crystal & space group & method & cell parameter a [angstrom] & b [angstrom] & unit cell dimension c [angstrom] & density ρ [g/cm^3] & ⟨d$_{NN}$⟩ [angstrom] & lattice angle β of the conventional cell [deg] \\
\hline
Mo1 S6 Te4 W4 & Cm & r²SCAN+D3(BJ) & 13.67 & 3.310 & 14.85 & 7.990 & 2.483 & 108.3 \\